Computed values

When cleavage of hydrogen from surface-bound SiH3Cl, with SiH2Cl and H both staying adsorbed, on tetragonal WSi2(112) terminated by silicon is calculated with RPBE//rev-vdW-DF2 (remark: the saddle is mainly another motion than the bond's breaking), the transition-state energy referenced to the vapour-phase reactant is 0.46 eV.

When the hop of a host Zr atom into an adjacent Zr vacancy in cubic Zr3Al (Pm-3m, #221) (d = 3.1 Å, Δ(x, y, z) = (0.5, 0, 0.5) in fractional coordinates) is calculated with DFT-PBEsol (remark: not checked against measurements), the saddle-point energy relative to the initial state is 1.03 eV.

When hexagonal SrPt3Al2 (P6/mmm, #191) (r2SCAN-optimized geometry) is calculated with LAK, the average Fermi velocity is 10.5 ×10⁵ m/s.

We ran HSE06 on r²SCAN geometries on an In atom (bonded to 6 O; 3.14 Å from the defect) at interstitial H (charge +1; as a hydroxyl; nearest metals Zn at 2.4 Å, Ga at 2.6 Å, Ga at 2.6 Å, In at 3.1 Å and Zn at 3.2 Å) in low-density amorphous InGaZnO4 (5.53 g/cm³) (remark: such values missed their lab check, which had only other elements; a learned potential made the glass) and found that its ¹¹⁵In C_Q is 121 MHz.

When an isolated pair of neutral Cl and Co atoms (lowest electronic state found, head-on collision, by centre-of-mass energy) is calculated with scalar-relativistic r²SCAN (remark: not checked against measurements), the minimum internuclear distance at a collision energy of 300 eV is 0.687 Å, the minimum internuclear distance at a collision energy of 1000 eV is 0.4785 Å and the minimum internuclear distance at a collision energy of 3000 eV is 0.3215 Å.

We ran HSE06 ΔSCF on r²SCAN+rVV10 geometries on a Cl atom (bonded to 2 Al) of intact adsorbed Al2Cl6 on α-cristobalite SiO2 (101) with silanol number α_OH = 4.9 nm⁻² (single silanols) (adsorbate coverage of 0.61 per nm²) (remark: its lab check passed, but had no case like this; partly dissociated, with a bond stretched by over 18%; at best metastable, as a reacted form is lower) and found that its E_B(Cl 2p3/2) (adsorbate-free surface E_vac = 0, calibrated to one experimental line) is 206.17 eV.

We ran HSE06 (partly with r²SCAN force constants) + T-matrix and Boltzmann transport on N on O's site in MgO (Fm-3m) (neutral, 1 unpaired electron, 1e20 defects/cm³) (remark: the same calculation in r2SCAN missed its lab check; leaves out scattering by the defect's spin or reorientation; the change in the bonds probably reaches beyond the atoms calculated) and found that its κ_lat(200 K) is 68.8 W/m-K, its κ_lat(400 K) is 34.4 W/m-K and its κ_lat(600 K) is 22.2 W/m-K.

When the reaction [C5H14NSi]* + HfCp(OMe)3 → OMe* + [C5H14NSi]Hf(C5H5)(OMe)2* (HfCp(OMe)3 = (cyclopentadienyl)trimethoxohafnium) at a full inhibitor layer of (dimethylamino)trimethylsilane (bound by SiMe3(NMe2) → SiC5H14N* + ½ H2; 1.9 per nm²) on clean Ru(0001) surface (1.57 nm² supercell) is calculated with r²SCAN+rVV10 (remark: an unconfirmed saddle), the atoms-in-molecules (AIM) charge of the reacting Ru atom at the transition state is 0.17 e, the atoms-in-molecules (AIM) charge of the reacting N atom at the transition state is -1.46 e, the atoms-in-molecules (AIM) charge of the reacting Hf atom at the transition state is 2.48 e and the atoms-in-molecules (AIM) charge of the reacting O atom at the transition state is -1.18 e.